Simulation summary

crystal; symmetry; functional; shear modulus G [GPa]; tensile modulus [GPa]; measured
tetragonal Co1 Hf2 Mg1 Ni2 Sb3; I-4m2, No. 119; r²SCAN; 78; 193; -
rhombohedral Bi1 Li1 S2; R-3m, No. 166; r²SCAN; 27; 67; -
orthorhombic F2 Ni2 O3 Se1; Pnma, No. 62; r2SCAN+U; 52; 132; -
rhombohedral Zr (zirconium); R-3m, No. 166; r2SCAN+D4; 28; 77; Zr (hcp, P63/mmc): shear modulus = 35 GPa, Young's modulus = 98 GPa
triclinic Y2Zr2O7 (yttrium zirconate); P-1, No. 2; r²SCAN; 77; 197; -
TiWO5; C2/m; r²SCAN; 59; 157; -
CsSr2LaNi8P8; P4/nmm; r²SCAN; 40; 101; -
trigonal Sn2 Sr1; P-3m1, No. 164; r²SCAN; 22; 55; -
orthorhombic Al2 Ni1 Tb1; Cmcm, No. 63; GGA-PBEsol; 57; 143; -
rhombohedral RbPbF3 (rubidium lead trifluoride); R3c, No. 161; r²SCAN; 6; 17; -
orthorhombic Al3 Be1 Ni1; Cmcm, No. 63; r²SCAN; 96; 228; -
orthorhombic Br2 O1 Os1; Immm, No. 71; r2SCAN+rVV10; 37; 90; -
AgZn2GaO4; I-42m; r²SCAN; 28; 78; -
Ti3InC2 MAX phase; -; r²SCAN; 122; 292; -
LuYN2; R-3m; r²SCAN; 141; 333; -
tetragonal Al2 Pd1 Ru1; P4/mmm, No. 123; r²SCAN; 113; 285; -
orthorhombic K1 Na1 S2 Te1; Cmc2_1, No. 36; r2SCAN+rVV10; 14; 36; -
monoclinic ordered Cs2.5Rb0.5InBiAs; C2/m, No. 12; r2SCAN+rVV10; 5; 12; -
tetragonal Al2 Mo1 Zn1; I4/mmm, No. 139; r²SCAN; 114; 274; -
orthorhombic Hf1 O4 Te1; Pca2_1, No. 29; r2SCAN+D4; 36; 94; -
triclinic Co2 O9 Pd3; P-1, No. 2; r²SCAN; 95; 247; -
Ca2FeMo3O12; I41/a; r²SCAN; 24; 66; -
tetragonal Ag2 Cu1 O4; I4_1/a, No. 88; r2SCAN+U; 21; 56; -
orthorhombic Be1 Mo2 O4; Ima2, No. 46; r2SCAN+U; 100; 253; -